Calculated properties

Ti<sub>6</sub>Sn<sub>2</sub>S in No. 189 by r²SCAN => interband ε2 (0.5 eV) 52, interband ε2 (0.75 eV) 52, interband ε2 (1 eV) 39, interband ε2 (1.25 eV) 29, interband ε2 (1.5 eV) 32, interband ε2 (2 eV) 19
PdZn<sub>2</sub>In in No. 63 by r²SCAN => interband ε2 (3 eV) 13, interband ε2 (5 eV) 4.5
InTi3S6 in R-3 by r²SCAN => interband ε2 (0.5 eV) 1.0, interband ε2 (0.75 eV) 0.51, interband ε2 (1 eV) 5.9, interband ε2 (1.25 eV) 8.1, interband ε2 (1.5 eV) 9.1, interband ε2 (2 eV) 10
NbGaAl in No. 63 by r²SCAN => interband ε2 (0.5 eV) 34, interband ε2 (0.75 eV) 27, interband ε2 (1 eV) 22, interband ε2 (1.25 eV) 17, interband ε2 (1.5 eV) 18, interband ε2 (2 eV) 16
LaTaNbRu<sub>2</sub> in No. 119 by r²SCAN => interband ε2 (0.5 eV) 50, interband ε2 (0.75 eV) 33, interband ε2 (1 eV) 28, interband ε2 (1.25 eV) 22, interband ε2 (1.5 eV) 25, interband ε2 (2 eV) 22
Eu<sub>3</sub>Ga<sub>8</sub> in No. 71 by r²SCAN => interband ε2 (0.5 eV) 55, interband ε2 (0.75 eV) 41, interband ε2 (1 eV) 25, interband ε2 (1.25 eV) 20, interband ε2 (1.5 eV) 19, interband ε2 (2 eV) 23
V<sub>4</sub>AlC<sub>2</sub>As in No. 187 by r²SCAN => interband ε2 (0.5 eV) 49, interband ε2 (0.75 eV) 37, interband ε2 (1 eV) 30, interband ε2 (1.25 eV) 33, interband ε2 (1.5 eV) 35, interband ε2 (2 eV) 20
W2Si in I4/mcm by r²SCAN => interband ε2 (0.5 eV) 58, interband ε2 (0.75 eV) 33, interband ε2 (1 eV) 32, interband ε2 (1.25 eV) 25, interband ε2 (1.5 eV) 22, interband ε2 (2 eV) 21
MgRh<sub>3</sub>In<sub>3</sub> in No. 166 by r²SCAN => interband ε2 (0.5 eV) 61, interband ε2 (0.75 eV) 47, interband ε2 (1 eV) 36, interband ε2 (1.25 eV) 22, interband ε2 (1.5 eV) 24, interband ε2 (2 eV) 18
Nd<sub>2</sub>ScSi<sub>2</sub> in No. 127 by r²SCAN => interband ε2 (0.5 eV) 26, interband ε2 (0.75 eV) 20, interband ε2 (1 eV) 19, interband ε2 (1.25 eV) 28, interband ε2 (1.5 eV) 25, interband ε2 (2 eV) 16
La8Ga2Ge in C2/m by r²SCAN => interband ε2 (0.5 eV) 88, interband ε2 (0.75 eV) 58, interband ε2 (1 eV) 45, interband ε2 (1.25 eV) 37, interband ε2 (1.5 eV) 32, interband ε2 (2 eV) 25
Hf<sub>3</sub>C<sub>2</sub>P in No. 194 by r²SCAN => interband ε2 (3 eV) 11, interband ε2 (5 eV) 8.4